PW91 run on WMnO₄ in Cmmm, orthorhombic (remark: doubtful: it includes the strain energy of another functional's geometry) finished: formation energy = -1.9 eV per atom [expt.: WMnO4 (monoclinic, P2/c): formation enthalpy -1305 kJ/mol (298 K)]
DFT (PBE) run on InBPAs in Pm, monoclinic (remark: doubtful: it includes the strain energy of another functional's geometry) finished: formation energy = 0.1 eV per atom
SevenNet-0 (machine-learned potential) run on ScAlO₃ in R3, rhombohedral, R3 configuration, 50% heteroatomic pairs finished: formation energy = -3.2 eV per atom
DFT (PBE) run on PtCoNiPdSi₈ in R3m, rhombohedral finished: formation energy = -0.4 eV per atom
PET-MAD-S 1.6 (machine-learned potential) run on Al₂GeGa₅ in P3m1, trigonal finished: formation energy = 0.2 eV per atom
LAK run on SnCP₂H₅I₃ in Amm2, orthorhombic (remark: doubtful: it includes the strain energy of another functional's geometry) finished: formation energy = -0.1 eV per atom
DFT (LDA) run on YGa₂N₃ in P3̄m1, trigonal finished: formation energy = -0.8 eV per atom
DFT (PBE) run on CeMgBiSb in P4/nmm, tetragonal finished: formation energy = -0.6 eV per atom
DFT (LDA) run on PbHgTe2 in R-3m finished: formation energy = -0.3 eV per atom
DFT (PBEsol) run on rocksalt ZnTe finished: formation energy = -0.2 eV per atom [expt.: ZnTe (F-43m): formation enthalpy -28.1 kcal/mol (298 K)]
r²SCAN+D3(BJ) run on B1 MgTe, relaxed from P3221 (remark: doubtful: it includes the strain energy of another functional's geometry) finished: formation energy = -1.0 eV per atom [expt.: MgTe (phase not stated): formation enthalpy -209.3 kJ/mol (298.15 K)]
DFT (PBEsol) run on HfTi₂VO₈ in P2, monoclinic finished: formation energy = -3.0 eV per atom